Computed values

[SOGGA] SrLaSi2 [Pmc21]: formation energy = -0.6 eV per atom
[DFT (LDA)] Ti3Co2Cu [P4/mmm] (remark: doubtful: it includes the strain energy of another functional's geometry): formation energy = -0.3 eV per atom
[AM05] monoclinic lead metaniobate (PbNb2O6) [C2/m]: formation energy = -2.4 eV per atom
[DFT-r2SCAN] tetragonal Nb2CoRh5 [I4/mmm]: formation energy = -0.5 eV per atom
[DFT-PBEsol] Ti2SnO6 [P-31m]: formation energy = -2.7 eV per atom
[DFT-PBEsol] tetragonal ZrTi2NbGe2 [P4mm]: formation energy = -0.7 eV per atom
[rev-vdW-DF2] triclinic Lu3AgO6 [P-1] (remark: doubtful: it includes the strain energy of another functional's geometry): formation energy = -2.9 eV per atom
[BLYP+D3] BiInTe3 [P21/m]: formation energy = -0.3 eV per atom